First-principles data

TaPbS₂ in P6₃/mmc, hexagonal, neutral antisite Ta on the Pb sublattice, 32-atom supercell, elemental reference states / PET-MAD-S 1.6 (machine-learned potential) / formation energy 3.02 eV
CoNi₃Si₈ in Pmmm, orthorhombic, neutral Ni vacancy defect (site 1 of 2), 24-atom supercell, elemental reference states / PW91 / formation energy 2.45 eV
B₅P₃As₂ in R3m, rhombohedral, neutral Li interstitial, 40-atom supercell, elemental reference states / r2SCAN meta-GGA / formation energy 1.70 eV
TiWAl₆ in C2/m, monoclinic, neutral H interstitial, 24-atom supercell, elemental reference states / revPBE (remark: doubtful: it includes the strain energy of another functional's geometry) / formation energy 0.76 eV
SiGe in I4̄m2, tetragonal, neutral Ge vacancy defect (next to 2 Ge and 2 Si), (001) biaxial strain ε = -0.8%, 30-atom cell, Ge-rich limit / DFT (PBE) (remark: doubtful: it includes the strain energy of another functional's geometry) / formation energy 2.36 eV
Al in Fm-3m, neutral H interstitial, 27-atom cell, from the pure elements / DFT (PBE) / formation energy 0.83 eV
Nb₂W₃ in I4/mmm, tetragonal, neutral W vacancy defect (next to 8 W), in the tungsten-rich limit, using a cell of 25 atoms / PET-OMAD-S (machine-learned potential) / formation energy 4.13 eV
Nb2Mo2SSe7 in P3m1, neutral Se vacancy (site 4 of 7), 36-atom cell, from the pure elements / rev-vdW-DF2 / formation energy 2.57 eV